[SevenNet-l3i5 (machine-learned potential)] CrCdTlBr6 (P312): heat of formation = -0.95 eV/atom
[r2SCAN] CuNi2Zr2 (C2/c): heat of formation = -0.34 eV/atom
[rVV10] Ti2I5Br (Cm): heat of formation = -1.20 eV/atom
[HSE06] Sn4Si2TeSe (P-6m2): heat of formation = 0.10 eV/atom
[PBEsol] ZnAuZr6 (Pm-3): heat of formation = -0.28 eV/atom
[PBEsol] ZnCuAgSiSe4 (I-4): heat of formation = -0.34 eV/atom
[optB86b-vdW] CoNi7B4 (Cmm2) (remark: doubtful: it includes the strain energy of another functional's geometry): heat of formation = -0.29 eV/atom
[MACE-MPA-0 (machine-learned potential)] NiPtFe5Mn (Amm2): heat of formation = -0.01 eV/atom